r2SCAN+rVV10 gives a freestanding HfO$_{2}$ membrane with (001) faces and 6 cation layers, derived from the polar oIII polymorph (Pca2_1) (polar axis along c, 1×2 supercell (52 Å²) with 2 OH⁻ adsorbed on the positive surface and 2 H⁺ on the negative surface, 1 Mg substituting for Hf and 1 oxygen vacancy, dopants in the outermost cation layer of the negative polar surface) (remark: this method missed its lab check; the doped film is only metastable with the dopants in the middle; includes a lasting rearrangement of the host with the dopants in the middle; includes a rearrangement of a face with the dopants in the middle) an E$_{seg}$ (vs. film center, < 0 favorable) of -0.737 eV per Mg.